Calculated properties

With r2SCAN+rVV10, we obtain for CaMgPF (P4/nmm) a density of 2.681 g/cm³, a mean distance to the nearest neighbour of 2.453 Å, a lattice constant a of 4.056 Å, a lattice constant c of 8.611 Å and a mean distance from the Ca site to its 4 nearest neighbours of 2.358 Å.

Calculations on cadmium cobalt fluoride (CdCoF5) (Immm) (ferromagnetic) with SCAN yield a largest spin moment on one atom of 3.254 μB.

Calculations on Cd2MnPN4 (Amm2) (on the lattice of Zn2MnPN4) with hybrid DFT (HSE06) yield a net moment of 0.00 μB/atom.

Calculations on Rb2NaNF6 (Fm-3m) (on the lattice of Cs2NaNF6) with DFT (LDA) yield a mean electron mass of 1.41 m_e.

With DFT (r2SCAN), we obtain for scandium nickel chromium oxide (ScNiCr2O6) (R3) (-3.6% strain applied along the [11-20] axis) a net moment of 0.30 μB/atom.

Calculations on an ultrathin sheet of zirconium(IV) selenide (with the lattice vectors of ZrS2) with DFT (PBEsol) yield a work function of 5.29 eV.

With hybrid DFT (HSE06), we obtain for CsKTeSe (P3m1) (on the lattice of CsRbTeSe) a calculated smallest direct gap of 1.911 eV and a hole mass (harmonic mean over directions) of 1.786 m_e.

Calculations on Ti2NbMo5 (P42/mmc) with SOGGA11 yield a density of states within about 0.4 eV of the Fermi level of 0.970 states/eV per atom.

With DFT (r2SCAN), we obtain for intermetallic CoSn4 (P4/nbm) (+1% biaxial (001) strain at constant perpendicular cell length) (remark: doubtful) a density of states within about 0.2 eV of the Fermi level of 0.490 states/eV per atom and an energy relative to the unstrained cell of 2.670 meV/atom.

With DFT (PBEsol), we obtain for intermetallic RuPt2AgCu4 (R-3m) ((11-20) plane strained biaxially by +1.5%) a net moment of 0.25 μB/atom.

Calculations on intermetallic MnFeCo16 (C2/m) with MACE-MPA-0 (machine-learned potential) yield a lowest optical phonon at the zone centre (negative if imaginary) of 107.6 cm⁻¹.

With MACE-MPA-0 (machine-learned potential), we obtain for intermetallic TaRuCoGa (P-42m) a volume of 14.0 Å³/atom.